Simulation summary

Calculations on the band of the bend of OH bonded to Si (mixed with the Si-O stretch of OH bonded to Si; one mode per cell) at the reacting site before the step O-H* + SiMe3(NMe2) → O-SiMe3* + HNMe2 on dried a-SiO2 with strained, exposed Si and 1.4 × 10¹⁴ free OH groups per cm² (1.5 nm² cell) with PBEsol (remark: not checked against measurements; one small patch, and a learned potential made the glass) yield an infrared intensity (per cell, field normal to the surface) of 54 km/mol. Calculations on the band of the symmetric Si-H stretch of SiH2 bonded to Si (one mode per cell) at the reacting site after the step Si2H6(g) → Si2H5* + H* (at the two atoms of one dimer (bare Si and bare Si)) on clean Si0.75Ge0.25(001)-2×1 (2.4 nm² cell) with PBEsol (remark: not checked against measurements; the product may have lower forms) yield an infrared intensity (per cell, field normal to the surface) of 0.1 km/mol. With rev-vdW-DF2, we obtain for the band of the symmetric C-H stretch of CH3 bonded to C (mixed with the antisymmetric C-H stretch of CH3 bonded to O; 2 modes per cell) at the reacting site after the step N-H* + Hf(MeCp)2Me(OMe) → N-Hf(MeCp)2(OMe)* + CH4 on β-Si3N4(0001) with 6.0 NH2 and 6.0 NH per nm² (1.5 nm² cell) (remark: not checked against measurements; the product may have lower forms) an infrared intensity (per cell, field normal to the surface) of 22 km/mol. With PBEsol, we obtain for the band of the Si-O stretch of O bonded to two Hf and Si (mixed with the skeletal bend at Si bonded to three C and O; one mode per cell) at the reacting site after the step O-H* + SiMe3(NMe2) → O-SiMe3* + HNMe2 on hydroxylated (001) face of monoclinic-phase HfO2 with bridge-bonded OH at an areal density of 7.6 nm⁻² (1.1 nm² cell) (remark: not checked against measurements; the product may have lower forms; rough, from few k-points) an infrared intensity (per cell, summed over both in-plane directions) of 86 km/mol. With PBEsol, we obtain for the band of the Si-O stretch of OH bonded to Si (mixed with the motion of the slab's own bonds; bend of OH bonded to Si; the higher in wavenumber of 2 such; one mode per cell) on Si0.5Ge0.5(100), with OH on each dimer's Si and H on its Ge, on alternate sides of the row (1.2 nm² cell) (remark: not checked against measurements; one random arrangement of the alloy) an infrared intensity (per cell, field normal to the surface) of 0.2 km/mol. Calculations on the band of the scissor of BH2 bonded to two Si (one mode per cell) at the reacting site after the step B2H6(g) → BH3* + BH3(g) (at the two atoms of one dimer (bare Si and bare Si)) on otherwise H-covered Si(001)-2×1 (2.4 nm² cell) with rev-vdW-DF2 (remark: not checked against measurements; the product may have lower forms) yield an infrared intensity (per cell, field normal to the surface) of 14 km/mol. With PBEsol, we obtain for the band of the O-H stretch of OH bonded to Ga (one mode per cell) on a-InGaZnO4 with 6.9 surface OH sites per nm² (1.2 nm² cell) (remark: not checked against measurements; one small patch, and a learned potential made the glass; rough, from few k-points) an infrared intensity (per cell, summed over both in-plane directions) of 16 km/mol. Calculations on the band of the Hf-Cl stretch of Cl bonded to Hf (one mode per cell) at the reacting site after the step HfCl4 → HfCl3* + Cl* on bare Mo(110) (1.1 nm² cell) with r2SCAN+rVV10 (remark: not checked against measurements; the product may have lower forms) yield an infrared intensity (per cell, field normal to the surface) of 21 km/mol. With PBEsol, we obtain for the band of the antisymmetric deformation of CH3 bonded to N (mixed with the antisymmetric deformation of CH3 bonded to C; scissor of CH2 bonded to C and N; 7 modes per cell) at the reacting site after the step N-H* + Hf(NEtMe)4 → N-Hf(NEtMe)3* + HNEtMe on AlN(10-10) fully covered with Al–NH2 and N–H groups (one adsorbate per top-layer Al or N) (0.9 nm² cell) (remark: not checked against measurements; the product may have lower forms; rough, from few k-points) an infrared intensity (per cell, summed over both in-plane directions) of 41 km/mol. Calculations on the band of the rock of CH3 bonded to Si (mixed with the antisymmetric Si-C stretch of CH3 bonded to Si; the 3rd highest in wavenumber of 3 such; 2 modes per cell) at the reacting site after the step O-H* + SiMe3(NMe2) → O-SiMe3* + HNMe2 on hydroxylated wz-ZnO(0001) with 5.6 OH per nm² in bridging positions (1.1 nm² cell) with PBEsol (remark: not checked against measurements; the slab has an unscreened polarization field; the product may have lower forms) yield an infrared intensity (per cell, field normal to the surface) of 0.1 km/mol. Calculations on the band of the torsion of OH bonded to Ga (mixed with the Ga-O stretch of OH bonded to Ga; torsion of OH2 bonded to Ga; the highest in wavenumber of 4 such; one mode per cell) on GaN(0001) with a full mixed monolayer on the first-layer Ga atoms (75% OH, 25% H2O) (1.0 nm² cell) with PBEsol (remark: not checked against measurements; the slab has an unscreened polarization field; rough, from few k-points) yield an infrared intensity (per cell, summed over both in-plane directions) of 31 km/mol. Calculations on the band of the torsion of OH bonded to Si (mixed with the motion of the slab's own bonds; 7 modes per cell) on 4H-SiC(0001) with 1 ML of OH atop the surface Si atoms (1.0 nm² cell) with r2SCAN+rVV10 (remark: not checked against measurements; an idealized termination; less sure, as it couples to atoms that were held) yield an infrared intensity (per cell, field normal to the surface) of 0.0 km/mol. Calculations on the band of the bend of OH bonded to two Al and Hf (the lower in wavenumber of 2 such; 2 modes per cell) at the reacting site after the step O-H* + HfCl4 → O-HfCl3* + HCl on hydroxylated α-Al2O3(0001) (15.3 bridging OH/nm²) (1.4 nm² cell) with PBEsol (remark: not checked against measurements; the product may have lower forms) yield an infrared intensity (per cell, field normal to the surface) of 16 km/mol. With rev-vdW-DF2, we obtain for the band of the umbrella of CH3 bonded to Si (one mode per cell) at the reacting site after the step SiH3CH3(g) → SiH2CH3* + H* (at two bonded surface atoms (bare Ge and bare Ge)) on otherwise H-covered Ge(110) (1.4 nm² cell) (remark: not checked against measurements; the product may have lower forms) an infrared intensity (per cell, field normal to the surface) of 2.4 km/mol. With rev-vdW-DF2, we obtain for the band of the C-H stretch of CH bonded to three C (mixed with the motion of the slab's own bonds; 16 modes per cell) on H/diamond(111) (one H on each outermost C) (0.9 nm² cell) (remark: not checked against measurements) an infrared intensity (per cell, field normal to the surface) of 210 km/mol. With rev-vdW-DF2, we obtain for the band of the bend of OH bonded to Ga (mixed with the bend of OH bonded to two Ga; the 4th highest in wavenumber of 4 such; 2 modes per cell) on hydroxylated β-Ga2O3(010), with 5.8 terminal OH and 5.8 bridging OH per nm² (1.4 nm² cell) (remark: not checked against measurements) an infrared intensity (per cell, field normal to the surface) of 12 km/mol. Calculations on the band of the bend of NH bonded to N and two Ru (the higher in wavenumber of 2 such; one mode per cell) at the reacting site after the step N2H4 → NHNH2* + H* (N2H4 dissociates at a bond to H) on bare Ru(0001) (1.0 nm² cell) with r2SCAN+rVV10 (remark: not checked against measurements; the product may have lower forms) yield an infrared intensity (per cell, field normal to the surface) of 0.3 km/mol. With PBEsol, we obtain for the band of the up-and-down vibration of H bonded to three W (mixed with the in-plane vibration of H bonded to three W; 2 modes per cell) at the reacting site after the step H2 → H* + H* (H2 dissociates at a bond to H) on bare W(110) surface (1.1 nm² cell) (remark: not checked against measurements; the product may have lower forms) an infrared intensity (per cell, field normal to the surface) of 0.2 km/mol. Calculations on the band of the O-H stretch of hydrogen-bonded OH bonded to Si (the higher in wavenumber of 2 such; one mode per cell) on amorphous Si2N2O with surface NH2 (1.7 nm⁻²), OH (3.4 nm⁻²) and NH (3.4 nm⁻²) (1.2 nm² cell) with rev-vdW-DF2 (remark: not checked against measurements; one small patch, and a learned potential made the glass) yield an infrared intensity (per cell, field normal to the surface) of 11 km/mol.